First-principles data

Task: estimate the scalar-relativistic MP2 result for a neutral Co atom interacting with a neutral Xe atom in vacuum (lowest electronic state found, relative to the separated-atom limit) (remark: not checked against measurements; far from CCSD(T), as second order isn't enough).
Answer: interaction energy (1.5 Å apart) 16.45 eV, interaction energy (1.6 Å apart) 9.946 eV and interaction energy (1.8 Å apart) 3.185 eV